* gallium vanadium carbide (GaVC2) [P6_3mc, No. 186], (11-20) face, film thickness 5.0 Å: PW91 electron affinity 4.17 eV
* TaW3Se4Te4 [P3m1], neutral Se vacancy (site 3 of 4), 36-atom cell: r2SCAN+rVV10 mean outward shift of the defect site's first shell of neighbours 0.507 Å, largest shift of a host atom 1.774 Å
* hafnium vanadium oxide (HfVO4) [I4_1md, No. 109], (110) face, film thickness 9.5 Å: r2SCAN meta-GGA (remark: doubtful: it includes the strain energy of another functional's geometry) surface energy 0.90 J/m2
* zinc selenide (ZnSe), (10-10)-oriented film, approx. thickness 10 Å, Te instead of the outermost Se: r2SCAN meta-GGA ionization potential 5.15 eV